{"compound": "crystalline AlP (F-43m) containing 6.25 O_P impurities per hundred P sites (1.5×10²¹ cm⁻³)", "system": "periodic array of neutral dopants, at the undoped r2SCAN lattice, a competing form, site symmetry -43m", "method": "r²SCAN", "remark": "not checked against measurements", "relative energy ΔE with respect to the lowest-energy configuration of site symmetry 3m [eV]": 0.37, "mean NN distance d_NN of O [Å]": 2.110, "O off-center displacement [Å]": 0.00, "net magnetic moment per dopant [Bohr magnetons]": 0.87}